First-principles data

formula & space group & functional & calculated band-gap energy [eV] \\
\hline
CdZnSb$_2$ & P2$_1$/m & r2SCAN & 0.0 \\
SeO$_2$ & Cccm & HSE06 & 5.2 \\